r2SCAN + T-matrix predicts that interstitial Cu in wurtzite GaN in P63mc (charge +1) (remark: not checked against measurements; the defect's scattering is probably a little low; a charged defect's resonance can depend on the cell's size) has a lowest-lying phonon scattering resonance frequency, phase-shift derived, sharp or broad of 2.7 THz.
HSE06 (partly with r2SCAN force constants) + T-matrix predicts that a substitutional Br impurity at the Ge site in zinc-blende Ge0.5Si0.5 (ordered model, charge +1) (remark: not checked against measurements; rough, as its electronic state depends on the k-points; the real, disordered material conducts heat much less well; rough, as an atom is too loosely held to be harmonic) has a lowest-lying phonon scattering resonance frequency, phase-shift derived, sharp or broad of 1.7 THz.
HSE06 (partly with r2SCAN force constants) + T-matrix gives a substitutional Ru impurity at the Si site in 3C-SiC in #216 (neutral) (remark: not checked against measurements; from a small supercell, whose images affect the defect strongly) a lowest-lying phonon scattering resonance frequency, phase-shift derived, sharp or broad of 4.5 THz.
HSE06 (partly with r2SCAN force constants) + T-matrix predicts that a substitutional Na impurity at the Hf site in baddeleyite-type HfO2 (charge -3) (remark: not checked against measurements; the defect's scattering is probably a little low; a charged defect's resonance can depend on the cell's size; the host's anharmonic force constants fit less well than usual) has a lowest-lying phonon scattering resonance frequency, phase-shift derived, sharp or broad of 4.3 THz.
r2SCAN + T-matrix predicts that Na on Ga's site in β-Ga2O3 in C2/m (octahedral Ga site, neutral) (remark: not checked against measurements; rough, as an atom is too loosely held to be harmonic) has a lowest-lying phonon scattering resonance frequency, phase-shift derived, sharp or broad of 0.87 THz.
PBEsol (partly with r2SCAN force constants) + T-matrix gives a substitutional Fe impurity at the Al site in w-AlN (neutral, 5 unpaired electrons) (remark: not checked against measurements; leaves out scattering by the defect's spin or reorientation) a lowest-lying phonon scattering resonance frequency, phase-shift derived, sharp or broad of 5.9 THz.
PBEsol (partly with r2SCAN force constants) + T-matrix predicts that Zn at an interstitial site in cubic AlSb (neutral) (remark: not checked against measurements) has a lowest-lying phonon scattering resonance frequency, phase-shift derived, sharp or broad of 3.2 THz.
PBEsol (partly with r2SCAN force constants) + T-matrix gives a substitutional Na impurity at the Si site in β-Si3N4 (charge -3) (remark: not checked against measurements; the defect's scattering is probably a little low; a charged defect's resonance can depend on the cell's size; this method makes the pure crystal's conductivity far too high) a lowest-lying phonon scattering resonance frequency, phase-shift derived, sharp or broad of 3.5 THz.
PBEsol (partly with r2SCAN force constants) + T-matrix gives a substitutional Rh atom in diamond (C) (charge +1) (remark: not checked against measurements; from a small supercell, whose images affect the defect strongly) a lowest-lying phonon scattering resonance frequency, phase-shift derived, sharp or broad of 6.0 THz.
PBEsol (partly with r2SCAN force constants) + T-matrix predicts that a substitutional Ge impurity at the In site in ZB InP (charge +1) (remark: not checked against measurements; the defect's scattering is probably a little low; a charged defect's resonance can depend on the cell's size) has a lowest-lying phonon scattering resonance frequency, phase-shift derived, sharp or broad of 2.8 THz.
r2SCAN + T-matrix predicts that Ag on Zn's site in ZnInGaO4 in R3m (ordered model, charge +1) (remark: not checked against measurements; the defect's scattering is probably a little low; a charged defect's resonance can depend on the cell's size; the real, disordered material conducts heat much less well) has a lowest-lying phonon scattering resonance frequency, phase-shift derived, sharp or broad of 2.1 THz.
r2SCAN + T-matrix gives interstitial Cu in zinc-blende GaAs in F-43m (charge +1) (remark: not checked against measurements; the defect's scattering is probably a little low; a charged defect's resonance can depend on the cell's size; rough, as an atom is too loosely held to be harmonic) a lowest-lying phonon scattering resonance frequency, phase-shift derived, sharp or broad of 1.0 THz.